At the DFT (PBEsol) level, the ordered Mg0.5Zn0.5O (1 1 0) surface (P4/mmm) (d_slab = 6.4 Å) shows an ionisation energy of 4.53 eV. According to DFT (PBE), the Ti2CrN3 (1 1 0) surface (I4/mmm) (d_slab = 4.2 Å) has a calculated band gap E_g of 0.00 eV.